r2SCAN+rVV10 predicts that wurtzite GaN co-doped with Mg (16.7% of cation sites) and Ti (16.7% of cation sites) (stress-free, one quasi-random Ga32Mg8Ti8N48 cell) has an average effective coordination number of N of 3.9 and a mean interatomic distance from N to its bonded neighbors of 1.957 angstrom.

r2SCAN+rVV10 gives wurtzite GaN co-doped with Be (12.5% of cation sites) and Sn (12.5% of cation sites) (stress-free, one quasi-random Ga36Be6Sn6N48 cell) an average effective coordination number of N of 3.9 and a mean interatomic distance from N to its bonded neighbors of 1.938 angstrom.

r2SCAN+rVV10 gives sphalerite-structure AlN:(Mg,Si) with 4.17 at.% Mg and 4.17 at.% Si relative to all cations (stress-free, one quasi-random Al44Mg2Si2N48 cell) an average effective coordination number of N of 3.9 and a mean interatomic distance from N to its bonded neighbors of 1.886 angstrom.

r2SCAN+rVV10 gives Ga-substituted Al0.67Sc0.33N in the rocksalt structure (Ga cation-site fraction 50%) (stress-free, one quasi-random Ga24Sc16Al8N48 cell) an average effective coordination number of N of 5.9 and a mean interatomic distance from N to its bonded neighbors of 2.136 angstrom.

r2SCAN+rVV10 gives wurtzite Al0.67Sc0.33N with Hf on 18.8% of the cation sites and compensating vacancies on 6.25% of the cation sites (stress-free, one quasi-random Al20Sc16Hf9N48 cell) an average effective coordination number of N of 3.8 and a mean interatomic distance from N to its bonded neighbors of 2.017 angstrom.

r2SCAN+rVV10 predicts that rock-salt AlN co-doped with 16.7 at.% Zn and 16.7 at.% Si (cation basis) (stress-free, one quasi-random Al32Zn8Si8N48 cell) has an average effective coordination number of N of 5.7 and a mean interatomic distance from N to its bonded neighbors of 2.014 angstrom.

r2SCAN+rVV10 gives wurtzite AlN co-doped with Zn (8.33% of cation sites) and Ti (8.33% of cation sites) ((0001) film at +2% biaxial strain, one quasi-random Al40Zn4Ti4N48 cell) an average effective coordination number of N of 3.9 and a mean interatomic distance from N to its bonded neighbors of 1.917 angstrom.

r2SCAN+rVV10 predicts that Ga0.75Sc0.25N (wurtzite), Y content 8.33% of cation sites (stress-free, one quasi-random Ga32Sc12Y4N48 cell) has an average effective coordination number of N of 3.8 and a mean interatomic distance from N to its bonded neighbors of 1.998 angstrom.